Simulation summary

a pair of neutral S and Rh atoms in vacuum (energy: CM frame, scattering: classical, potential: repulsive part, state: lowest found) was studied in scalar-relativistic MP2 (remark: not checked against measurements), where its diffusion cross-section Q⁽¹⁾ at E = 100 eV equals 3.60 Å², its diffusion cross-section Q⁽¹⁾ at E = 300 eV equals 2.32 Å², its diffusion cross-section Q⁽¹⁾ at E = 1000 eV equals 1.22 Å² and its diffusion cross-section Q⁽¹⁾ at E = 3000 eV equals 0.589 Å². a short-circuited W(111)/Hf0.5Zr0.5O2(001)/W(111) capacitor with a polar Pca2_1 film (8 cation monolayers, no alloy disorder, single-domain state, abrupt contacts to bcc W strained onto the film, P defined relative to centrosymmetric cubic fluorite) was studied in HSE06 band edges on the r2SCAN+rVV10 line-up (remark: this method missed its lab check; the electrode is strained by up to 6.7%), where its φ_Bn at the interface where P points from the electrode into the film equals 1.99 eV, its n-type Schottky barrier with polarisation pointing towards the interface equals 2.60 eV, its Φ_p (P pointing away from the interface) equals 3.80 eV and its Φ_p (P pointing toward the interface) equals 3.19 eV. Within RPBE//rev-vdW-DF2, SiH2F adspecies on the Si termination of NbSi2(10-12) (remark: the same calculation in rev-vdW-DF2 missed its lab check) is found to have an E_f [HF(g)/SiH4(g)/H2(g) reference] of -1.35 eV. the aqueous cleavage of the Si-O bond of Si(OSiH3)2F-OSiH3 (a cluster model of SiO2) by water (helped by HF) (3 further explicit waters, etchant at 1 mol/L, an alternative to the lowest path found, associative path) was studied in PBE0-D3(BJ)/SMD//B3LYP-D4 (remark: this method missed its lab check), where its Gibbs energy of activation at 25 °C taken as the largest increase from the reactants or any preceding minimum equals 68.2 kJ mol⁻¹. Within ωB97X-D3(BJ), gaseous HfCl4(OMe2)⁺ (doublet, cation of: tetrachloro(dimethyl ether)hafnium) is found to have a shortest central atom–ligand distance d(Hf–Cl) of 2.289 Å, a center-to-ligand d_max(Hf–Cl) of 2.461 Å, a distance between Hf and O of 2.145 Å, a smallest ∠(Cl–Hf–Cl) of 63 °, a largest Cl–Hf–Cl bond angle of 124 ° and a smallest Cl–Hf–O bond angle of 85 °. Within RPBE//rev-vdW-DF2, CH3CC* + O* → CH2CC* + OH* on Ni(111) is found to have an activation barrier from reactants adsorbed at infinite separation of 1.30 eV. the gas-phase dissociative electron attachment e⁻ + TaH2Cl3 → TaH2Cl2⁻ + Cl was studied in r2SCAN-D4//ωB97X-D3(BJ) (remark: not checked against measurements), where its thermochemical threshold at 0 K equals 2.97 eV. Within optB88-vdW//r2SCAN+rVV10, the reaction aniline → NHPh* + H* (by N-H scission, on the surface's metal atoms) on Mo(110), with half a layer of O in threefold hollows (2×1) (1.12 nm² cell) (remark: not checked against measurements) is found to have a reaction energy to the adsorbed products, relative to the separated reactants of -1.54 eV. gaseous HfEt(NMe2) (name: (dimethylamido)(ethyl)hafnium) was studied in B2GP-PLYP-D3(BJ)//ωB97X-D3(BJ) (remark: not checked against measurements; the spin-orbit correction may lower a closed shell slightly too much), where its IE_v equals 6.16 eV and its adiabatic ionization energy (rearranged cation) equals 5.84 eV. The reaction HfBr* + 3 F* → HfF3Br(g) at the added Hf atom (originally bonded to 6 F) on HfF4(100) surface with one added formula unit of HfF4 (in-plane supercell area: 1.52 nm2) was studied in rev-vdW-DF2//r2SCAN+rVV10 (remark: not checked against measurements), where its desorption energy of the volatile etch product equals 1.31 eV. cyclo[C(CHCH2)CCCHCH]* -> cyclo[C(CHCH)CCCHCH]* + H* on Si-terminated NiSi2(111) was studied in harmonic transition-state theory on rev-vdW-DF2 (remark: this method missed its lab check on barriers), where its log10 of the rate constant of the forward reaction in s⁻¹ at 200 °C equals 2.1, its log10 of the rate constant of the forward reaction in s⁻¹ at 300 °C equals 4.2, its log10 of the rate constant of the forward reaction in s⁻¹ at 400 °C equals 5.6 and its log10 of the reverse rate coefficient in s⁻¹ per surface site at 300 °C, for unit coverages of the reacting species equals 4.8. Within rev-vdW-DF2, the elementary step SiO* + * → O* + Si* on Ru(0001) with 15.7 Si/nm² pre-adsorbed (periodic surface cell of 1.02 square nanometres) (remark: this method missed its lab check on clean surfaces' barriers; the layer is metastable; a lower path, on which other bonds change too, may exist; no saddle was found on the path) is found to have a proposed-path barrier height above the adsorbed initial state of 0.88 eV, a maximum energy along the proposed path relative to the separately adsorbed products of 0.60 eV, a maximum energy along the proposed reaction path, relative to the gas-phase reactant of -1.82 eV and a shift in the gas-referenced energy maximum of the proposed path relative to the clean surface of 0.39 eV. Within r2SCAN, In-doped wurtzite Al0.75Sc0.25N with In on 16.7% of cation sites (relaxed lattice parameters and positions (zero stress), one Al28Sc12In8N48 SQS, no configurational averaging) (remark: the same calculation in r2SCAN+rVV10 missed its lab check) is found to have an ε_∞,⊥ of 5.12 and a high-frequency dielectric constant parallel to the c axis of 5.36. Within RPBE//rev-vdW-DF2, the reaction RhCp(CO)2* + H* → Rh(CO)2* + CpH* on Rh(111) precovered with 12.7 H per nm² (periodic surface cell of 1.57 square nanometres) (remark: the barrier may be too high, as the path starts above the reactants' lowest state; the clean surface's value is doubtful; no saddle was found on the path; the clean surface's cell may differ in width) is found to have a shift in the gas-referenced energy maximum of the proposed path relative to the clean surface of 1.99 eV. Within HSE06, wurtzite Al0.75Sc0.25N with P on 2.08% of the anion sites (stress-free, one quasi-random Al36Sc12PN47 cell) is found to have a static dielectric constant perpendicular to c at fixed strain of 9.07 and a clamped static relative permittivity along the c axis of 12.27. the aqueous conversion of [RuO3(OH)2]²⁻ (trigonal bipyramidal, triplet) to [RuO4]²⁻ (tetrahedral, triplet) (water gained or lost referenced to the liquid) was studied in ωB97M-V/SMD//B3LYP-D4 with no outer waters (remark: not checked against measurements), where its ΔG° at 25 °C equals 16.9 kJ mol⁻¹. Within HSE06+rVV10 on r2SCAN+rVV10 geometries, one Cu atom on suspended single-layer 1T-ZrS2 with a closest-spaced pair of V_S, one per face (remark: not checked against measurements; the empty opening is metastable) is found to have an energy barrier for passing through the monolayer from the landing site of 0.98 eV. A Cl atom (in Cl4Si2; bonded to Si; Cl-Si 2.11 Å; one of 3 alike) of the adsorbed product of the step N-H* + N-Si(SiCl3)Cl2* → (N)2Si(SiCl3)Cl* + HCl (earlier: Si2Cl6 binds at N-H and loses Cl as HCl; SiCl3 = trichlorosilyl) on NH2- and NH-covered beta-phase Si3N4(0001) (6.0 and 6.0 per nm², respectively) (surface coverage 0.67 nm⁻²) was studied in r2SCAN on r2SCAN+rVV10 geometries (remark: the product may have lower forms), where its Bader charge on Cl in the ground state equals -0.75 e, its Q_Bader of Cl (final state, incl. core-hole charge) equals 0.00 e, its gain in QTAIM electron population of the adsorbate due to the core hole (exaggerates the charge transfer) equals 0.15 and its highest minus lowest initial-state Cl 2p3/2 core-level shift (CLS) among like atoms equals 0.20 eV. RuSn2 [No. 140] (at the r2SCAN equilibrium geometry) was studied in r2SCAN, where its Fermi velocity averaged over the Fermi surface equals 6.82 ×10⁵ m/s. Within ωB97M-V/SMD//B3LYP-D4 with 12 explicit outer waters, the aqueous [BF(OH)2(H2O)] complex (tetrahedral geometry, singlet state) is found to have a Σq_IAO(outer H2O) of 0.20 e. Within r2SCAN with half a core hole, an O atom (neighbours Ga at 1.88 Å (which has 5 O), Ga at 1.92 Å (4 O), Ga at 1.99 Å (6 O)) in non-crystalline Ga2O3 (melt-quench model no. 4, without defects, 1 eV smearing, energy calibration from the experimental ZnO peak position) (remark: such values missed their lab check; a learned potential made the glass) is found to have a leading-edge position of the O K-edge XAS at σ_abs = 0.25 Mb of 532.58 eV, a spectral centroid E_c of the oxygen K-edge absorption in the range 528 to 548 eV of 539.50 eV, an O K-edge XANES peak energy (peak 1 of 4) of 535.4 eV, an O K-edge absorption peak energy (2nd of 4 peaks) of 538.0 eV, an E_peak (O K-edge absorption, peak 3 of 4) of 540.2 eV and an O K-edge XANES peak energy (peak 4 of 4) of 546.8 eV. Within r2SCAN+rVV10, Ta(NMe2)5 adsorbed on fluorinated monoclinic ZrO2(-111), with 18.0 F per nm² (coverage 0.75 per nm², intact) (remark: the surface is metastable, as it has a lower form; a bond of the surface opens) is found to have a shortest bond from adsorbate C to surface Zr of 2.56 Å, a shortest bond from adsorbate H to surface Zr of 2.35 Å, a shortest bond from adsorbate N to surface Zr of 2.19 Å, a shortest bond from adsorbate Ta to surface F of 2.10 Å, a largest change in tantalum-nitrogen bond length on adsorption of 0.244 Å and a largest change in carbon-nitrogen bond length on adsorption of 0.029 Å. a free-standing (111) film of 2 cation layers cut from polar orthorhombic (Pca21) Hf0.5Zr0.5O2 (polar axis c, Hf and Zr in alternate planes, with 1 × (F⁻ added on the positive face and O replaced by F on the negative face) per 45 Å² cell) was studied in PBEsol on r2SCAN+rVV10 geometries (remark: not checked against measurements), where its E_surf (mean of both faces, relative to the crystal and free HF and H2O at 0 K) equals 0.8 J m-2, its E − E_ref (ref.: bulk monoclinic P21/c with isolated HF and H2O at 0 K) equals 611.2 meV per cation, its energy of the parent bulk crystal relative to the bulk monoclinic (P21/c) phase equals 55.2 meV per cation, its reaction energy ΔE_r of the bare film with HF, releasing H2O, per pair of charges placed on the faces (negative if exothermic) equals -2.559 eV and its vacuum level difference between the polar faces (positive minus negative) equals 0.49 eV. Within transition-state theory on r2SCAN+rVV10 (no better than guessing on published processes), the initial uptake of bis(tert-butylimido)bis(dimethylamido)molybdenum after the inhibitor aniline (100 Pa; a layer with a one-molecule gap in each cell wherever it stays) on pristine TiN(100) against an amorphous SiO2 surface carrying 4.1 OH groups per nm² (precursor supplied at 10 Pa) (remark: this method missed its lab check on sticking probabilities; first steps on ideal surfaces, not a film's selectivity; one patch of a glass that a learned potential made; the slab has a lower form; this approach missed its lab check on selectivity; uptake on SiO2 may be too high; uptake on TiN(100) is rough) is found to have a log₁₀ of the uptake selectivity ratio, TiN(100) over SiO2, at 150 °C of -25.0, a log₁₀ of the uptake selectivity ratio, TiN(100) over SiO2, at 250 °C of -21.5 and a log₁₀ of the uptake selectivity ratio, TiN(100) over SiO2, at 350 °C of -19.1. Within RPBE, the Σ13 (320) symmetric tilt boundary about [001] in RhAl with the CsCl structure (remark: not checked against measurements) is found to have a grain boundary energy of 1.422 J m-2. An O atom (bonded to 3 In; 2.90 Å from the defect) at interstitial H (charge -1; as H on metal; nearest metals In at 1.7 Å, Ga at 2.9 Å, In at 3.0 Å, In at 3.4 Å and In at 3.4 Å) in In-Ga-Zn oxide (amorphous, 3:1:2 metal atomic ratio) was studied in HSE06 on r2SCAN geometries (remark: such values missed their lab check; a learned potential made the glass; usually not the lowest form at this charge), where its ¹⁷O quadrupolar coupling constant C_Q equals 4.11 MHz. a Si dangling bond (backed by two N and one O) with added H near the interface of Si4O5N2 on Si(001) (at a depth of 1.9 Å in amorphous Si4O5N2 from interface 1) was studied in HISS (remark: one site in one model; shallow levels aren't counted; a lower structure may be missing), where its defect charge stable across the Si bandgap equals 0.00 e. An O atom (bonded to 2 In, 1 Ga and 1 Zn at 2.06 to 2.18 Å) in In-Ga-Zn oxide (amorphous, 4:1:1 metal atomic ratio) (quenched, defect-free, sample ID 4) was studied in r2SCAN (remark: such values missed their lab check; a learned potential made the glass), where its ¹⁷O quadrupolar coupling constant C_Q equals -1.11 MHz and its electric field gradient asymmetry parameter equals 0.86. gaseous TaF5(NHMe2) (name: (dimethylamine)pentafluorotantalum) was studied in r2SCAN-D4//ωB97X-D3(BJ) (remark: not checked against measurements), where its IE_v equals 11.27 eV, its adiabatic ionization energy (cation is a weakly bound complex of fragments) equals 8.95 eV, its electron affinity (adiabatic) equals 0.19 eV and its vertical detachment energy of the anion equals 0.92 eV. the gas-phase electron-impact dissociative ionization Fe(allyl) + e⁻ → allyl⁺ + Fe + 2e⁻ was studied in PBE0-D3(BJ)//ωB97X-D3(BJ) (remark: not checked against measurements; a ground state's spin is unsure), where its thermochemical threshold at 0 K equals 9.63 eV. A Zn atom (with a share of the trapped electrons; neighbours O at 1.98, 2.03 and 2.03 Å; nearest metal Zn at 2.52 Å; 1.76 Å from the defect) at an O vacancy (charge 0; the missing O was bonded to 4 Zn; nearest metals Zn at 1.5 Å, Zn at 1.8 Å, Zn at 1.9 Å, Zn at 3.2 Å and Zn at 3.3 Å) in In-Ga-Zn oxide (amorphous, 1:1:4 metal atomic ratio) was studied in r2SCAN (remark: not checked against measurements; a learned potential made the glass; with the core hole its sign may differ), where its initial-state Zn 1s core-level shift (CLS) from the mean Zn binding energy in the defect-free film equals 0.68 eV and its initial-state Zn 1s core-level binding energy shift relative to the same atom in the defect-free structure equals 0.76 eV. Ir(111) slab, initially bare, with I surface coverage of 11.8 atoms per square nanometre (in-plane supercell area: 0.76 nm2) was studied in r2SCAN+rVV10 (remark: a rebuilt layer, which a real surface needn't reach; this method missed its lab check on level shifts), where its vacuum level relative to the Fermi level equals 6.33 eV and its change in work function from the unmodified surface equals 0.68 eV.